When thermally activated (plasma-free) ALD of NbSi2 on NbSi2(10-12) with Si termination, half-cycles in the order NbCl5, Si2H6 (doses: 10 Pa for 2 s then 100 Pa for 10 s, with 5 s purges) is calculated with a mean-field microkinetic model on optB88-vdW//rev-vdW-DF2 (worse than guessing on published processes) (remark: this model missed its lab check; some by-products' volatility is assumed; saturation is unsure, as dense layers rebuild the surface; etching; that may be false, as this functional puts deposition too far uphill; the amount may depend on the film's assumed reach), the net Nb growth per cycle (200 °C) is -1.5 atoms/nm², the net Si growth per cycle (200 °C) is -2.9 atoms/nm², the net Nb growth per cycle (300 °C) is -5.0 atoms/nm², the net Si growth per cycle (300 °C) is -10 atoms/nm², the net Nb growth per cycle (400 °C) is -5.0 atoms/nm² and the net Si growth per cycle (400 °C) is -10 atoms/nm².